Computed values

Zr4PbGe (space group Imma); DFT-r2SCAN; theoretical band gap 0.00 eV
Sr2PtZn3 (space group R-3m); DFT-PBEsol; elastic constant C33 95.56 GPa; elastic constant C44 30.23 GPa; Drude plasma energy (mean over directions) 5.261 eV; Drude plasma energy (in the basal plane) 5.355 eV; Drude plasma energy (along c) 5.066 eV; resistivity times mean free path, ρλ (mean over directions) 11.01 10⁻¹⁶ Ω m²